First-principles data

LiLa3HfTiO9 (space group P1, triclinic), (010) surface by r2SCAN meta-GGA -> surface energy σ 1.28 J m⁻²
CsRb2As (space group Fm-3m, cubic), (111) surface by r2SCAN meta-GGA (remark: may be polar) -> surface energy σ 0.27 J m⁻²
Nb2V4O9 (space group Cc), (13-4) surface by r2SCAN meta-GGA -> surface energy σ 1.42 J m⁻²
TiVPd2Si2 (space group P21/m, monoclinic), (210) surface by r2SCAN meta-GGA -> surface energy σ 1.78 J m⁻²
Mn2Fe2Co (space group R-3m, rhombohedral), (01-18) surface by r2SCAN meta-GGA -> surface energy σ 1.97 J m⁻²
Mn3Ir2Al (space group Fd-3m, cubic), (110) surface by r2SCAN meta-GGA -> surface energy σ 1.83 J m⁻²
Sc6Ni8Ir8Si7 (space group Fm-3m, cubic), (100) surface, spin polarization neglected by r2SCAN meta-GGA -> surface energy σ 2.29 J m⁻²
CaHf2O5 (space group P21/c, monoclinic), (010) surface by r2SCAN meta-GGA -> surface energy σ 1.08 J m⁻²
Mn3S4 (space group C2/m, monoclinic), (001) surface by r2SCAN+rVV10 -> surface energy σ 0.16 J m⁻²
MoFe2B4 (space group Immm, orthorhombic), (121) surface by r2SCAN meta-GGA -> surface energy σ 2.02 J m⁻²
LaNdMn2As2Te2 (space group Pmm2, orthorhombic), (001) surface by r2SCAN+rVV10 -> surface energy σ 0.46 J m⁻²
RbPO3 (rubidium polyphosphate) (space group R3m, rhombohedral), (12-32) surface by r2SCAN meta-GGA -> surface energy σ 0.21 J m⁻²
Cr3Ni3C (space group Fd-3m), (111) surface by r2SCAN meta-GGA -> surface energy σ 2.26 J m⁻²
NaGaH4 (sodium tetrahydridogallate) (space group I41/a, tetragonal), (213) surface by r2SCAN meta-GGA -> surface energy σ 0.14 J m⁻²
BiHg3Se4I (space group P63mc, hexagonal), (10-13) surface by r2SCAN meta-GGA -> surface energy σ 0.24 J m⁻²
Mn6Si2B (space group P-62m), (21-31) surface by r2SCAN meta-GGA -> surface energy σ 2.06 J m⁻²
BaGeIrO6 (space group P-31c, trigonal), (10-13) surface by r2SCAN meta-GGA -> surface energy σ 0.71 J m⁻²
Rb2W2O3(O2)4·3H2O (space group P-1), (010) surface by r2SCAN meta-GGA -> surface energy σ 0.23 J m⁻²
BaMnO2 (space group I-42d), (110) surface by r2SCAN meta-GGA -> surface energy σ 0.63 J m⁻²
HgNi3O4 (space group P63/mmc), (10-11) surface by r2SCAN+U (remark: may be polar) -> surface energy σ 1.28 J m⁻²
Ta4Mn5CoAl2 (space group C2/m, monoclinic), (10-1) surface by r2SCAN meta-GGA -> surface energy σ 2.70 J m⁻²
Sc2S3 (discandium trisulfide) (space group Fddd, orthorhombic), (012) surface by r2SCAN meta-GGA -> surface energy σ 0.68 J m⁻²
AgHg2InTe4 (space group Pmn21, orthorhombic), (100) surface by r2SCAN+rVV10 -> surface energy σ 0.29 J m⁻²
SrCaMnGeO6 (space group Pc, monoclinic), (210) surface by r2SCAN meta-GGA -> surface energy σ 1.16 J m⁻²
CaMgRe2O6 (space group Pmc21), (101) surface by r2SCAN meta-GGA (remark: perhaps lowered by a distortion) -> surface energy σ 1.50 J m⁻²
Sm2Nb2O7 (space group Fd-3m), (111) surface by r2SCAN meta-GGA -> surface energy σ 0.88 J m⁻²
Ti2InN MAX phase, (20-23) surface by r2SCAN meta-GGA -> surface energy σ 1.76 J m⁻²
Mn2CoAlC (space group P4/mmm, tetragonal), (110) surface by r2SCAN meta-GGA -> surface energy σ 2.09 J m⁻²
SnSe2 (space group Pa-3), (302) surface by r2SCAN+rVV10 -> surface energy σ 0.23 J m⁻²
ScPdAs (space group F-43m), (100) surface by r2SCAN meta-GGA (remark: may be polar) -> surface energy σ 1.37 J m⁻²
OsBeSi (space group Pnma, orthorhombic), (210) surface by r2SCAN meta-GGA -> surface energy σ 2.36 J m⁻²
SrCO3 (strontium carbonate) (space group P63/mmc, hexagonal), (10-12) surface by r2SCAN meta-GGA -> surface energy σ 0.45 J m⁻²